DFT results

Q: What does HSE06 (partly with r2SCAN force constants) + T-matrix and Boltzmann transport give for Al_Si in 4H-silicon carbide (4H phase, 1×10²⁰ cm⁻³ defects on Si h sites, charge state -1, without free-carrier scattering, orientationally averaged) (remark: the same calculation in r2SCAN missed its lab check on dopants that give free carriers; the defect's scattering is probably a little low)?
A: The loss of lattice thermal conductivity (LTC) at 300 K is 11 % and the Δ(1/κ) at 300 K is 0.26 m K/kW.

Q: What does harmonic transition-state theory on optB88-vdW//rev-vdW-DF2 give for the step HI* + F* → HF* + I* on the (0001) facet of Ru (remark: the same calculation in rev-vdW-DF2 missed its lab check on barriers; a lower minimum lies just before the saddle)?
A: The log10 of the forward rate constant in s⁻¹ at 200 °C, per site at unit coverages is 13.0, the log10 of the forward rate constant in s⁻¹ at 300 °C, per site at unit coverages is 13.1 and the log10 of the forward rate constant in s⁻¹ at 400 °C, per site at unit coverages is 13.1.

Task: estimate the RPBE-D3//r2SCAN+rVV10 result for AlMe adsorbed on hydroxylated α-Al2O3(0001), with 15.3 bridging OH per nm² (coverage 0.73 per nm², intact) (remark: not checked against measurements; at best metastable, as a reacted form is lower in r2SCAN+rVV10; a bond of the surface opens).
Answer: adsorption energy (negative if bound) -0.72 eV

Q: What does harmonic transition-state theory on optB88-vdW//rev-vdW-DF2 give for AlH3F(ads) → AlH3(ads) + F(ads) on Al-terminated RuAl(100) (remark: the same calculation in rev-vdW-DF2 missed its lab check on barriers)?
A: The log10 of the rate constant of the forward reaction in s⁻¹ at 200 °C is 5.0, the log10 of the rate constant of the forward reaction in s⁻¹ at 300 °C is 6.5, the log10 of the rate constant of the forward reaction in s⁻¹ at 400 °C is 7.6 and the 300 °C reverse rate constant per site at unit coverages, log10(k/s⁻¹) is 9.6.